{"compound": "amorphous SiO₂ with 4.1 OH per 100 Å² of surface", "system": "reaction O-H* + CoCp(CO)2 → O-Co(CO)2* + CpH (CoCp(CO)2 = dicarbonyl(cyclopentadienyl)cobalt) at a full inhibitor layer of (dimethylamino)trimethylsilane (bound by SiMe3(NMe2) + H* → SiC3H9* + C2H7N; 2.8 per nm²), less one molecule per cell,, in-plane cell area 1.45 nm²", "method": "ωB97M-V//r²SCAN+rVV10", "remark": "not checked against measurements; one patch of a glass that a learned potential made; the slab has a lower form", "transition-state energy (relative to the separated reactants) [eV]": 1.87, "activation barrier (from the adsorbed state) [eV]": 2.55, "shift of the transition-state energy by the inhibitor (inhibited less uninhibited surface, each at its best site) [eV]": 0.82, "reaction energy (from the separated reactants to the adsorbed products) [eV]": 0.82, "reaction energy (from the separated reactants to the separated products) [eV]": 1.61}
{"compound": "clean W(110)", "system": "tricarbonyl(cycloheptatriene)molybdenum adsorbed on a full inhibitor layer of butanal (bound by butanal → C4H7O* + ½ H2; 4.0 per nm²), in-plane cell area 1.48 nm²", "method": "optB88-vdW//r²SCAN+rVV10", "remark": "not checked against measurements", "molecular adsorption energy (negative if bound) [eV]": -0.71}
{"compound": "bare Cu(111)", "system": "reaction Si2Cl6 → Si2Cl5* + Cl* at a full inhibitor layer of aniline (bound by aniline → C6H6N* + ½ H2; 5.4 per nm²), less one molecule per cell,, 1.48 nm² cell, gas at 10 Pa", "method": "transition-state theory on r²SCAN+rVV10", "remark": "not checked against measurements; an unconfirmed saddle; the inhibitors move aside, over an unknown barrier; the product can fall back, so it assumes a further step that takes 1 s; with estimated vibrations", "log10 of the net rate per site in s⁻¹, ignoring competing reactions (250 °C)": -24.5, "log10 of the net rate per site in s⁻¹, ignoring competing reactions (400 °C)": -21.8, "log10 of the net rate per site in s⁻¹, ignoring competing reactions (550 °C)": -20.1}
{"compound": "clean C54-TiSi₂(001)", "system": "reaction C2H3O2* + H2O → AcOH + OH* at a full inhibitor layer of acetic acid (bound by AcOH → C2H3O2* + H*; 3.2 per nm²), supercell area 1.57 nm², p_gas = 10 Pa", "method": "transition-state theory on optB88-vdW//r²SCAN+rVV10", "remark": "r2SCAN+rVV10 missed its lab check on layers' densities and losses; includes a rearrangement of the surface; the loss may only thin the layer; the slab has a lower form", "log10 of the net rate per site in s⁻¹, ignoring competing reactions (150 °C)": -7.4, "log10 of the net rate per site in s⁻¹, ignoring competing reactions (250 °C)": -5.0, "log10 of the net rate per site in s⁻¹, ignoring competing reactions (350 °C)": -3.4, "log10 of the net rate per site in s⁻¹, ignoring competing reactions (450 °C)": -2.2}
{"compound": "amorphous HfO₂ with 6.7 OH per 100 Å² of surface", "system": "reaction O-H* + HfCl4 → O-HfCl3* + HCl at a full inhibitor layer of pivalic acid (bound by tBuCOOH + OH* → C5H9O2* + H2O; 3.3 per nm²), less one molecule per cell,, in-plane cell area 1.19 nm²", "method": "ωB97M-V//r²SCAN+rVV10", "remark": "not checked against measurements; one patch of a glass that a learned potential made", "reaction energy (from the separated reactants to the separated products) [eV]": -0.77}
{"compound": "clean TiN(100)", "system": "reaction 2 CH3SO3* → C2H6SO3* + SO3* at a full inhibitor layer of methanesulfonic acid (bound by MeSO3H → CH3SO3* + ½ H2; 5.6 per nm²), in-plane cell area 1.78 nm²", "method": "transition-state theory on r²SCAN+rVV10", "remark": "this method missed its lab check on layers' densities and losses; with estimated vibrations", "log10 of the prefactor of the forward reaction in s⁻¹ (250 °C)": 13.8, "log10 of the rate constant of the forward reaction in s⁻¹ (250 °C)": -14.7}
{"compound": "amorphous Al₂O₃ with 7.2 OH per 100 Å² of surface", "system": "reaction [C5H7O2]* + Mo(NMe2)4 → NMe2* + [C5H7O2]Mo(NMe2)3* (Mo(NMe2)4 = tetrakis(dimethylamido)molybdenum) at a full inhibitor layer of acetylacetone (enol) (bound by Hacac + OH* → C5H7O2* + H2O; 3.6 per nm²), in-plane cell area 1.11 nm²", "method": "rev-vdW-DF2//r²SCAN+rVV10", "remark": "not checked against measurements; from a constrained structure, not a true saddle; one patch of a glass that a learned potential made; the slab has a lower form; the top may be a constrained point on the way into the layer", "transition-state energy (relative to the separated reactants) [eV]": 2.21}
{"compound": "distorted cubic TaN(100), bare", "system": "bis(ethylcyclopentadienyl)ruthenium adsorbed, supercell area 1.54 nm², p_gas = 10 Pa", "method": "transition-state theory on rev-vdW-DF2//r²SCAN+rVV10", "remark": "not checked against measurements; a structure isn't fully relaxed; its electronic state is in doubt; the ideal slab's distortion is peculiar to this cell", "log10 of the equilibrium fractional coverage by the intact molecule, ignoring reactions (250 °C)": -5.5}